Calculated properties

## α-cristobalite SiO2 (101) with silanol number αOH = 4.9 nm⁻² (single silanols), N atom (in C9H23HfN3; bonded to 2 C and Hf; accepting an H bond from O; one of 2 alike) of the adsorbed product of the step O-Hf(NEtMe)3* + H → O-Hf(NEtMe)2(NMeCHMe)* + H2 (earlier: Hf(NEtMe)4 binds at O-H and loses NEtMe as HNEtMe), adsorbed at an areal density of 0.61/nm²
r2SCAN ΔSCF on r2SCAN+rVV10 geometries results
remark: not checked against measurements; the product may have lower forms
change in N 1s binding energy from its value for N bonded to 2 C and one Hf in tetrakis(ethylmethylamido)hafnium(IV) vapour: 0.31 eV
initial-state N 1s CLS (ref. N bound to 2 C and Hf in TEMAH gas): 0.84 eV
ΔBE_final-state(N 1s) relative to N bonded to 2 C and Hf in TEMAHf(g): -0.53 eV

## β-Si3N4(0001) with 6.0 NH2 and 6.0 NH per nm², N atom (in Cl3H3MoN2; bonded to H, N and Mo) of the adsorbed product of the step N-MoCl4* + N2H4 → N-MoCl3(NHNH2)* + HCl (earlier: MoCl5 binds at N-H and loses Cl as HCl), coverage 0.67 per nm²
PBEsol ΔSCF on r2SCAN+rVV10 geometries results
remark: not checked against measurements; the product may have lower forms
chemical shift ΔEb of the nitrogen 1s binding energy relative to nitrogen bonded to 2 hydrogen atoms and to nitrogen in N2H4 vapour: -3.69 eV

## hydroxylated (-111) surface of monoclinic HfO2 with 2.3 terminal and 2.3 bridging OH groups per nm², N atom (bonded to 2 C and Si, and to Hf of the surface) of intact adsorbed SiMe3(NMe2), adsorbed at an areal density of 0.76/nm²
r2SCAN ΔSCF on r2SCAN+rVV10 geometries results
remark: not checked against measurements
N 1s binding energy shift vs. N bound to 2 C and Si in gas-phase DMATMS: 0.40 eV
initial-state term of the nitrogen 1s core-level shift (CLS), taking nitrogen bonded to 2 C and Si in an isolated (CH₃)₃SiN(CH₃)₂ molecule as zero: 1.83 eV
relaxation contribution to the N 1s XPS chemical shift (referenced to N with 2 C and one Si as bonded neighbors in TMSDMA vapor): -1.43 eV

## Ru(0001) (clean surface), N atom (in N2; bonded to N, and to Ru of the surface) of reacted N2O (split into N2 (on Ru) and O (on Ru)), adsorbed at an areal density of 0.99/nm²
RPBE ΔSCF on r2SCAN+rVV10 geometries results
remark: not checked against measurements; other products may be lower
shift in the nitrogen 1s binding energy with respect to nitrogen bonded to nitrogen in gaseous N2O, once the adsorbate-free surface's work function is added: -3.26 eV